Simulation summary

| formula | symmetry | method | main component V_zz of the EFG tensor at Ag [×10²¹ V/m²] | asymmetry parameter η of the Ag EFG tensor |
|---|---|---|---|---|
| La7AgMn8O23 | Amm2, #38 | r2SCAN+U | 5.31 | 0.23 |